Computed values

- TaW2B4 (Immm): r2SCAN lattice parameter a 3.090 Å, b-axis length 3.202 Å, lattice parameter c 13.87 Å
- AlMn₂ (I4/mmm, #139), cobalt on the manganese site, 1 in 18: r2SCAN lattice parameter a 2.770 Å, lattice parameter c 8.820 Å, mean distance between the dopant and its 8 nearest neighbours 2.428 Å, change in average atomic volume -0.099 %
- Sn₂AuPd₃Sb₆ (R3̄, #148), silver on the palladium site, 1 in 6: r2SCAN lattice parameter a 9.348 Å, lattice parameter c 11.44 Å, mean distance between the dopant and its 6 nearest neighbours 2.829 Å, change in average atomic volume 1.410 %
- NiAs-type scandium monotelluride (P6₃/mmc, #194), manganese on the scandium site, 1 in 18: PBEsol lattice parameter a 4.060 Å, lattice parameter c 6.851 Å, mean distance between the dopant and its 6 nearest neighbours 2.838 Å, change in average atomic volume -0.332 %
- ReNb₁₇N₁₈ (R3m, #160): r2SCAN lattice parameter a 8.877 Å, lattice parameter c 16.80 Å
- InCuBrI₃ (P1, #1), chlorine on the iodine site (site 3 of 3), 1 in 15: HSE06 lattice parameter a 6.486 Å, b-axis length 6.607 Å, lattice parameter c 7.268 Å, mean distance between the dopant and its 2 nearest neighbours 2.399 Å, change in average atomic volume -1.044 %
- CuSr (Pnma, #62): r2SCAN lattice parameter a 16.52 Å, b-axis length 4.370 Å, lattice parameter c 6.270 Å
- Al₃In₂As₃Sb₂ (Imm2, #44), tin on the antimony site (next to 4 Al), 1 in 10: r2SCAN lattice parameter a 4.258 Å, b-axis length 4.249 Å, lattice parameter c 30.42 Å, mean distance between the dopant and its 4 nearest neighbours 2.617 Å, change in average atomic volume 0.126 %